Computed values

Crystal; Case; Theory; Remark; Result
gaseous In(NHMe); name: (methylamido)indium; binary-encounter-Bethe (BEB) theory on G0W0 levels//ωB97X-D3(BJ); not checked against measurements; "σ_ion (total, electron impact, 10 eV) 0.677 Å²; σ_ion (total, electron impact, 12 eV) 1.45 Å²; σ_ion (total, electron impact, 15 eV) 2.74 Å²; σ_ion (total, electron impact, 20 eV) 4.95 Å²; σ_ion (total, electron impact, 30 eV) 7.92 Å²; σ_ion (total, electron impact, 50 eV) 10.4 Å²"
gaseous SnHI2; name: hydridodiiodotin; binary-encounter-Bethe (BEB) theory on G0W0 levels//ωB97X-D3(BJ); not checked against measurements; "σ_ion (total, electron impact, 10 eV) 0.295 Å²; σ_ion (total, electron impact, 12 eV) 2.19 Å²; σ_ion (total, electron impact, 15 eV) 5.53 Å²; σ_ion (total, electron impact, 20 eV) 9.71 Å²; σ_ion (total, electron impact, 30 eV) 14.2 Å²; σ_ion (total, electron impact, 50 eV) 16.2 Å²"
gaseous Sn(vinyl)4; name: tetravinyltin; binary-encounter-Bethe (BEB) theory on G0W0 levels//ωB97X-D3(BJ); not checked against measurements; "σ_ion (total, electron impact, 10 eV) 0.0711 Å²; σ_ion (total, electron impact, 12 eV) 1.71 Å²; σ_ion (total, electron impact, 15 eV) 4.78 Å²; σ_ion (total, electron impact, 20 eV) 10.5 Å²; σ_ion (total, electron impact, 30 eV) 18.7 Å²; σ_ion (total, electron impact, 50 eV) 24.6 Å²"
gaseous Al(allyl)Me2; name: (allyl)dimethylaluminium; binary-encounter-Bethe (BEB) theory on G0W0 levels//ωB97X-D3(BJ); not checked against measurements; "σ_ion (total, electron impact, 10 eV) 0.242 Å²; σ_ion (total, electron impact, 12 eV) 1.06 Å²; σ_ion (total, electron impact, 15 eV) 3.06 Å²; σ_ion (total, electron impact, 20 eV) 7.34 Å²; σ_ion (total, electron impact, 30 eV) 13.2 Å²; σ_ion (total, electron impact, 50 eV) 17.5 Å²"
gaseous MoCl5(NMe3); name: pentachloro(trimethylamine)molybdenum; binary-encounter-Bethe (BEB) theory on G0W0 levels//ωB97X-D3(BJ); not checked against measurements; "σ_ion (total, electron impact, 10 eV) 0.0629 Å²; σ_ion (total, electron impact, 12 eV) 1.16 Å²; σ_ion (total, electron impact, 15 eV) 5.28 Å²; σ_ion (total, electron impact, 20 eV) 13.4 Å²; σ_ion (total, electron impact, 30 eV) 24.4 Å²; σ_ion (total, electron impact, 50 eV) 32.9 Å²"
gaseous GaMe2(SiH3); name: dimethyl(silyl)gallium; binary-encounter-Bethe (BEB) theory on G0W0 levels//ωB97X-D3(BJ); not checked against measurements; "σ_ion (total, electron impact, 10 eV) 0.129 Å²; σ_ion (total, electron impact, 12 eV) 0.746 Å²; σ_ion (total, electron impact, 15 eV) 2.57 Å²; σ_ion (total, electron impact, 20 eV) 6.23 Å²; σ_ion (total, electron impact, 30 eV) 11.0 Å²; σ_ion (total, electron impact, 50 eV) 14.3 Å²"
gaseous TiMeCl2; name: dichloro(methyl)titanium; binary-encounter-Bethe (BEB) theory on Hartree-Fock orbitals with an ωB97M-V threshold; not checked against measurements; σ_ion (total, electron impact, 10 eV) 0.0824 Å²
gaseous CCl; name: chloromethylidyne radical; binary-encounter-Bethe (BEB) theory on G0W0 levels//ωB97X-D3(BJ); not checked against measurements; "σ_ion (total, electron impact, 10 eV) 0.0572 Å²; σ_ion (total, electron impact, 12 eV) 0.211 Å²; σ_ion (total, electron impact, 15 eV) 0.654 Å²; σ_ion (total, electron impact, 20 eV) 1.84 Å²; σ_ion (total, electron impact, 30 eV) 3.53 Å²; σ_ion (total, electron impact, 50 eV) 4.91 Å²"